PBEsol ΔSCF on HSE06 geometries gives a Ge atom (bonded to 2 Si at 2.39 to 2.46 Å and 1 Ge at 2.53 Å; 0.0 Å from the defect's centre; 0.3 Å into the Si0.5Ge0.5 from the interface) at a Ge dangling bond (backed by two Si and one Ge) (charge -1; 0.3 Å into the Si0.5Ge0.5 from the interface) in a stack of relaxed Si0.5Ge0.5(001) capped with SiO2 (remark: atoms' shifts narrowly missed their lab check; one small model of the interface; the alloy is an ordered stand-in) a Ge 2p chemical shift relative to the same atom in the absence of the defect of -1.31 eV, a Ge 2p chemical shift due to initial-state effects, relative to the same atom in the defect-free system of -1.21 eV and a contribution of final-state screening to the germanium 2p XPS shift compared with the same atom without the defect of -0.10 eV. a collision-limit estimate on ωB97M-V//PBE0-D3(BJ) predicts that the gas-phase reaction Zr(GeH3)Cl3 → ZrCl3 + GeH3 (remark: not checked against measurements) has a log10 of an upper bound on the high-pressure rate constant in s⁻¹ at 200 °C of -6.1, a log10 of an upper bound on the high-pressure rate constant in s⁻¹ at 300 °C of -1.9 and a log10 of an upper bound on the high-pressure rate constant in s⁻¹ at 400 °C of 1.0. r²SCAN predicts that Cl in the Σ5 (001) twist grain boundary of BCC Mo (0.99 nm² per solute atom) (remark: only its sign was checked against measurements) has an effect of solute on work of separation, per solute atom, Rice-Wang (positive = cohesion-enhancing, negative = embrittling), ground-state solute site on either fracture surface of -4.38 eV and a work of separation with solute minus that without, per area (solute at the most stable site of either fracture surface) of -0.71 J/m2. r2SCAN on r2SCAN+rVV10 geometries predicts that a Mg atom (bonded to 10 C) of gaseous bis(ethylcyclopentadienyl)magnesium (Mg(EtCp)2) (molecule in vacuo) has a Bader atomic charge q(Mg) in the electronic ground state of 1.65 e and a Bader charge on Mg in the core-hole state, including the charge of the hole of 2.08 e. r²SCAN gives a Ga atom (bonded to 4 O; 2.99 Å from the defect) at interstitial H (charge +1; as a hydroxyl; nearest metals In at 2.6 Å, In at 2.7 Å, Ga at 3.0 Å, Ga at 3.0 Å and Zn at 3.4 Å) in amorphous InGaZnO4 (remark: not checked against measurements; a learned potential made the glass; without the cell's charged background, about 0.2 eV higher per unit of positive charge; with the core hole its sign may differ) an initial-state gallium 1s core-electron binding energy minus its mean value in the film without defects of -0.03 eV and an initial-state ΔBE(Ga 1s) vs. the same atom without the defect of 0.28 eV. LAK on r2SCAN geometries predicts that GaAs (space group F-43m) doped with 3.4×10²⁰ cm⁻³ Sn occupying 1.56% of the Ga sublattice (non-SOC calculation, ordered array of neutral impurities, host at its undoped r2SCAN lattice constants) (remark: the same calculation in HSE06 missed its lab check; the sampled k-points may miss some valleys) has an electron effective mass from the plasma frequency of 0.194 m₀ and an unscreened Drude plasma energy of 1.56 eV. non-spin-polarized r2SCAN+rVV10//rev-vdW-DF2 in VASP gives HCN* → CH* + N* on the (011) surface of PtSi (remark: the same calculation in rev-vdW-DF2 missed its lab check; these minima needn't be the lowest) an activation barrier of the forward step, referenced to the local minimum just before the saddle point of 0.686 eV and a reverse activation barrier from the local minimum immediately after the transition state of 1.102 eV. HSE06 predicts that a lanthanum dopant on a hafnium site (La(Hf)) in monoclinic HfO2 [No. 14] (most stable configuration of each charge state) (remark: not checked against measurements) has a lowest principal value of the elastic dipole tensor for q = -1, EF = E_VBM (positive = expansive) of 14.1 eV, a middle eigenvalue of the elastic dipole tensor, charge state -1, EF at the valence band maximum (positive for lattice expansion) of 19.6 eV and a P1 in the -1 charge state for EF = Ev (elastic dipole principal values ordered P1 ≥ P2 ≥ P3, positive for dilatation of the crystal) of 25.4 eV. scalar-relativistic r2SCAN gives an isolated Zr⁰–Tl⁰ atom pair (lowest of the calculated electronic states) a highest occupied one-electron energy level at an internuclear separation of 1.4 Å of -4.00 eV, a highest occupied one-electron energy level at an internuclear separation of 1.5 Å of -4.01 eV, a highest occupied one-electron energy level at an internuclear separation of 1.6 Å of -3.88 eV, a highest occupied one-electron energy level at an internuclear separation of 1.8 Å of -3.72 eV, a highest occupied one-electron energy level at an internuclear separation of 2 Å of -3.57 eV and a highest occupied one-electron energy level at an internuclear separation of 2.2 Å of -3.65 eV. DD-PBE0 on HSE06 geometries predicts that the nitrogen-hydrogen pair (N(C)–H(i)) in 4H-SiC (4H polytype, charge +1, spin 1/2, on the quasi-cubic site of C, about Cs symmetry, nucleus: Si with 4 C at 1.88 to 1.91 Å and 1 H at 2.00 Å, 2.0 Å from the atom with the most spin) (remark: this charge is never the stable one; the isotropic part lacks core polarization) has an isotropic HFCC of ²⁹Si of -45.8 MHz and an anisotropic ²⁹Si hyperfine constant b (A∥ = a + 2b) of 0.41 MHz. ωB97M-V without VV10//ωB97X-D3(BJ) predicts that gaseous BeBr (name: beryllium monobromide) (remark: not checked against measurements) has an α_iso (static, electronic) of 7.21 Å^3. RPBE predicts that a single Cu adatom on Cu(111) with a quarter monolayer of N (remark: not checked against measurements; the added element's arrangement is assumed) has an Ed (hopping, easiest direction) of 0.704 eV. HSE06 predicts that wz-AlN:Mg,W with 6.25% Mg and 2.08% W as percentages of all cation sites (fully relaxed, single Al44Mg3WN48 SQS, single domain) (remark: not checked against measurements) has a stress-form piezoelectric constant (e33) of 1.66 C m⁻², a stress-form piezoelectric constant (e31) of -0.61 C m⁻², a stress-form piezoelectric constant (e15) of -0.30 C m⁻² and a substrate-clamped piezoelectric coefficient (e31,f) of -1.15 C m⁻². optB88-vdW//rev-vdW-DF2 gives C2H2(a) → CHC(a) + H(a) on HfN(100)-Hf/N (remark: not checked against measurements; the program warned about an electronic state) an energy change of the surface reaction, each species adsorbed on its own of -0.02 eV. RPBE + transition-state theory with a kT/h prefactor gives a Si dangling bond back-bonded to three C atoms near the interface of SiO2 on the polar faces of 4H-SiC (model 3) (0.6 Å into the 4H-SiC from interface 1, the Si face, (0001), of 4H-SiC against SiO2, total charge 0, reaction: Si• + H2 → Si-H + H) (remark: one path at one site in one model; the released atom ends up bonded, not free; the same calculation in HSE06 missed its lab check) a log10(k_reverse [s⁻¹]) at 125 °C, incl. ZPE of -8.4 and a log10(k_reverse [s⁻¹]) at 400 °C, incl. ZPE of 0.6. r2SCAN+rVV10 gives a C atom (bonded to 3 H and C) of intact adsorbed RuCpEt(CO)2 on OH-terminated amorphous Al2O3 (7.2 OH nm⁻²) (surface coverage 0.90 nm⁻²) (remark: one small patch, and a learned potential made the glass; the surface is metastable, as it has a lower form) a minimum bond distance r_min(C–H) of 1.09 Å, a distance from C to its farthest bonded H neighbor of 1.10 Å, a d(C–C) of 1.52 Å and a height h above the top non-H atom of the adsorbate-free slab of 1.2 Å. HSE06 on r2SCAN geometries predicts that an O vacancy holding two H (charge +1; with a neutral H atom or a hole on O) in amorphous oxide of In and Zn in the atomic ratio 1:3 (remark: not checked against measurements; a learned potential made the glass; such forms are almost never the stable ones; some sites aren't minima in HSE06; some sites ionize in HSE06) has a site-averaged root-mean-square width of the overall ESR hyperfine envelope from In, Ga and H nuclei (4 sites) of 14.2 mT, an rms width of the whole ESR spectrum from In, Ga and H hyperfine splittings (smallest of 4 sites) of 9.9 mT, a largest overall EPR linewidth (standard deviation) from In, Ga and H hyperfine interactions across 4 sites of 19.7 mT and a 1σ scatter over 4 sites in the square root of the second central moment of the full ESR spectrum from In, Ga and H hyperfine splittings of 4.1 mT. r²SCAN gives the hydrogen interstitial (H(i)) in cubic BN (in the lowest-energy configuration along its migration path) (remark: not checked against measurements) a relaxation volume ΔV_rel of the +1 charge state, Fermi energy at the valence band edge of 4.3 Å^3 and a defect relaxation volume in charge state +1 at EF = E_CBM of 4.8 Å^3. r²SCAN gives dissolved Ni in Ti2N [P42/mnm] (rich limits set by the pure elements or spontaneous vacancies, ignoring other compounds) (remark: this method missed its lab check) an equilibrium activation energy Q for diffusion via Ti vacancies in the Ti-rich limit, measured from its lowest-energy site of 6.51 eV and an activation energy for Ti-vacancy-mediated diffusion at equilibrium under N-rich conditions, referenced to the most stable site of 3.50 eV. HSE06 gives a carbon dopant on a lanthanum site (C(La)) in A-type La2O3 (most stable configuration of each charge state) (remark: the same atoms are lower as another defect; the supercell may bias an open shell's anisotropy; not checked against measurements) a (+1/-3) charge transition level above the VBM at -1.5% hydrostatic volume change of 4.108 eV, a (+1/-3) charge transition level above the VBM at +1.5% hydrostatic volume change of 4.007 eV, an ε(+1/-3) − E_VBM at -2% biaxial (001) strain of 4.202 eV, an ε(+1/-3) − E_VBM at +2% biaxial (001) strain of 3.828 eV, a CTL (+1/-3) from the valence band edge at -1% strain, [100] uniaxial loading, most favourable orientation of 4.033 eV and a CTL (+1/-3) from the valence band edge at +1% strain, [100] uniaxial loading, most favourable orientation of 4.019 eV. ωB97M-V//ωB97X-D3(BJ) predicts that the gas-phase dissociative electron attachment e⁻ + NiCl2(SMe2) → NiCl(SMe2)⁻ + Cl (remark: not checked against measurements; the double hybrid and the other functionals disagree) has a thermochemical reaction threshold ΔE(0 K) of 2.73 eV. LC-ωPBE-D3(BJ)/SMD//B3LYP-D4 gives silicon nitride Si-N hydrolysis (aqueous, H2PO4⁻-assisted, cluster model Si(OH)3-NH2) (with 3 extra explicit water molecules and 1 M etchant, via an associative route) (remark: this method missed its lab check) a Gibbs free energy of association of the separated reactants into the reactant complex at 25 °C of 7.5 kJ/mol, a free energy of activation from the separated reactants to the first transition state at 25 °C (Si–O bond formation with 2 hydrogen transfers) of 17.8 kJ/mol, a Gibbs free energy change for forming the intermediate adduct from the separated reactants at 25 °C of -13.7 kJ/mol, a ΔG(isolated reactants → transition state 2) for cleavage of the Si–N bond at 25 °C of 6.2 kJ/mol and a relative Gibbs energy of the post-reaction complex (25 °C, separated reactants as zero) of -55.9 kJ/mol. ωB97M-V//ωB97X-D3(BJ) gives the gas-phase dissociation TeMe(vinyl)⁺ → TeMe + C2H3⁺ (remark: not checked against measurements) a 0 K dissociation energy of 3.36 eV. r²SCAN gives an O atom (bonded to 4 Zn; 3.92 Å from the defect) at an O vacancy (charge +2; the missing O was bonded to 4 Zn; nearest metals Zn at 2.3 Å, Zn at 2.7 Å, Zn at 2.8 Å, Zn at 3.4 Å and Zn at 3.7 Å) in amorphous Ga-Zn oxide (Ga:Zn = 1:5) (remark: such values missed their lab check; a learned potential made the glass) a C_Q (e²qQ/h) of ¹⁷O of -1.68 MHz and an electric-field-gradient (EFG) asymmetry η of 0.87.